DFT (LDA) gives the HfZrWN3 (010) surface in Imm2 (film thickness 4.5 Å) a work function of 2.86 eV.
PBE+D3 predicts that the β-tin nitride (0001) surface (film thickness 5.2 Å) has a work function of 5.67 eV.
In experiments on Fe2B (I4/mcm), the work function is 3.3 eV. DFT-PBEsol gives the CuAl2-type diiron boride (101) surface (film thickness 8.0 Å) a work function of 4.40 eV.
DFT (r2SCAN) gives a slab cut parallel to the (001) plane of indium (around 13 Å in thickness) a work function of 3.91 eV.
DFT-PBE predicts that the Ru2PtNi (110) surface in P4mm (film thickness 3.8 Å) has a work function of 5.15 eV.
DFT-PBE gives the SrCo2As2 (101) surface in I4/mmm (film thickness 11.3 Å) a work function of 4.23 eV.
revPBE predicts that the V2NbTa2C5 (001) surface in Immm (film thickness 15.3 Å) has a work function of 3.63 eV.
DFT-PBE predicts that the LaNiSi2 (001) surface in Cmcm (film thickness 8.2 Å) has a work function of 3.80 eV.
PBE+D4 gives a (001) slab of lautite (CuAsS) in Pnma (film thickness 5.4 Å) a work function of 4.65 eV.
Experiment gives Mn (I-43m) a work function of 3.76 eV (photoelectric). DFT (r2SCAN) gives the manganese (001) surface in Fm-3m (film thickness 14.0 Å) (remark: doubtful) a work function of 4.69 eV.
DFT-PBEsol predicts that the Ba2Mg (101) surface in I4/mcm (film thickness 5.6 Å) has a work function of 2.46 eV.
DFT (LDA) predicts that the ordered Ta0.5Nb0.5N (11-20) surface in P-6m2 (film thickness 8.9 Å) has a work function of 4.11 eV.
PBE+D3(BJ) predicts that an isolated sheet of AlVSe4 in P2/m (1 monolayer) has a work function of 5.53 eV.
In experiments on Ga (orthorhombic, Cmce), the work function is 4.2 eV. DFT-PBE predicts that the (010) surface of Ga in Cmce (7.7 Å film) has a work function of 4.27 eV.
DFT-PBE gives the CoNiGe2 (010) surface in Pmc21 (film thickness 17.9 Å) a work function of 4.41 eV.
rSCAN predicts that a slab cut parallel to the (11-20) plane of ordered Cd0.5Zn0.5 (around 9 angstroms thick, outermost cadmium swapped out for indium) (remark: doubtful) has a work function of 4.29 eV.